DFT results

crystal; space group; system; theory; remark; result
alpha-quartz GeO2; -; aluminum dopant on a germanium site; HSE06; -; "charge-state transition level (0/−) referenced to the VBM 1.56 eV; charge-state transition level (0/−) under the CBM 4.04 eV"
BaFeTeO6; C2, No. 5; -; r2SCAN; -; volume 14.9 Å3/atom
MgAg2Zn; Fm-3m; (111) surface, ending in Ag over Zn; r2SCAN; -; electron work function 4.01 eV
alpha-Al2O3; R-3c, No. 167; complex of interstitial oxygen and interstitial oxygen; HSE06; "O_i–O_i(-4) may not be converged; shallow levels aren't counted"; lowest stable charge state q_min -4 e
IrPS; P2_13, No. 198; chlorine dopant on a sulfur site; HSE06; -; "charge-state transition level (+/0) referenced to the VBM 2.23 eV; charge-state transition level (+/0) under the CBM 0.48 eV"
Sr7Hf(BO3)6; R-3; Si on B's site; r2SCAN with HSE06 band edges; -; "zero-phonon line (ZPL) for hole capture at q = -1 4.15 eV; Franck–Condon relaxation energy on hole trapping by the -1 charge state 1.38 eV; average vibrational quantum for hole capture by a center of charge -1 78 meV; lower bound on the HR factor for hole capture at charge -1 17.6; classical barrier for nonradiative hole capture in charge state -1 1.39 eV; photoluminescence peak energy for radiative recombination of a valence-band hole with the defect in charge state -1 2.77 eV"
YCuSe2; C2/m, No. 12; arsenic dopant on a selenium site, on the 4i (0.38, 0, 0.71) site; r2SCAN with HSE06 band edges; -; "number of unpaired electrons (q = 0) 1; number of unpaired electrons (q = -1) 0.00"
ordered CdTe0.75Se0.25; Pmm2, No. 25; antisite selenium on the cadmium sublattice, 1a (0, 0, 0), allowed μi giving the lowest defect ΔHf; r2SCAN+rVV10 with HSE06 band edges; further charges may be stable; "defect formation energy ΔHD,q (q = +2, EF = EV) 1.44 eV; defect formation energy ΔHD,q (q = +1, EF = EV) 1.44 eV; defect formation energy ΔHD,q (q = 0, EF = EV) 1.70 eV; defect formation energy ΔHD,q (q = -1, EF = EV) 3.02 eV; defect formation energy ΔHD,q (q = -2, EF = EV) 4.18 eV"